Calculated properties

PBEsol on HSE06 geometries run on SiO2 on (001) silicon under 1.5% in-plane biaxial compression, Si dangling bond (backed by three O) (charge 0; spin moment 1 μB; 3.3 Å into the amorphous SiO2 from the interface; nearest its centre are Si at 0.0 Å, O at 1.6 Å and O at 1.6 Å) in a stack (remark: atoms' shifts narrowly missed their lab check; one small model of the interface) finished: average initial-state O 1s BE shift due to the defect for 2 atoms 3.5 Å from its center = 0.04 eV, initial-state contribution to the defect-induced O 1s binding-energy shift of an atom 3.6 Å from the defect's center = -0.01 eV, initial-state contribution to the defect-induced O 1s binding-energy shift of an atom 3.7 Å from the defect's center = 0.05 eV, initial-state contribution to the defect-induced Si 2p binding-energy shift of an atom 3.7 Å from the defect's center = 0.03 eV, initial-state contribution to the defect-induced O 1s binding-energy shift of an atom 3.8 Å from the defect's center = 0.02 eV, average initial-state O 1s BE shift due to the defect for 3 atoms 3.9 Å from its center = 0.00 eV
PBEsol on HSE06 geometries run on amorphous InGa3Zn2O8 capped with amorphous HfO2, Ga vacancy with added 3 H (charge +3; spin moment 1 μB; 2.4 Å into the amorphous InGa3Zn2O8 from the interface; nearest its centre are In at 1.2 Å, O at 1.4 Å and H at 2.0 Å) in a stack (remark: atoms' shifts narrowly missed their lab check; one small model of the interface; includes a wider rearrangement of the stack; an unsure alignment; atoms move off their sites) finished: initial-state contribution to the defect-induced O 1s binding-energy shift of an atom 3.0 Å from the defect's center = 1.89 eV, initial-state contribution to the defect-induced Hf 4f binding-energy shift of an atom 3.1 Å from the defect's center = 0.42 eV, initial-state contribution to the defect-induced O 1s binding-energy shift of an atom 3.4 Å from the defect's center = 0.57 eV, initial-state contribution to the defect-induced In 3d binding-energy shift of an atom 3.4 Å from the defect's center = 0.90 eV, initial-state contribution to the defect-induced Zn 2p binding-energy shift of an atom 3.5 Å from the defect's center = 0.08 eV, initial-state contribution to the defect-induced In 3d binding-energy shift of an atom 3.5 Å from the defect's center = 0.30 eV